DFT (r2SCAN) predicts that CsMnI3 [P63/mmc] (+3% biaxial strain in the (0001) plane, other dimensions held) has a mean distance to the nearest neighbour of 3.191 Å, a shortest distance from Mn to its first shell of neighbours of 2.922 Å and a longest distance from Mn to its first shell of neighbours of 2.922 Å.
DFT (PBE) gives SnFe$_{6}$As [P$\bar{6}$m2] (under biaxial strain of -1% in the (0001) plane) a strain normal to the (0001) plane of 0.787 %.